Simulation summary

According to HSE06, H at an interstitial site (Hᵢ) in olivine-type GeMg₂S₄ (remark: further charges may be stable) has a (−/+) charge transition level above the VBM of 2.31 eV and a (−/+) charge transition level below the CBM of 1.18 eV.
According to DD-RSH-CAM, C on O's site in RbTiO(PO4) [Pna21] (site 4a at 0.11 0.81 0.53) has a (+/4+) charge transition level above the VBM of 4.18 eV and a (+/4+) charge transition level below the CBM of 2.76 eV.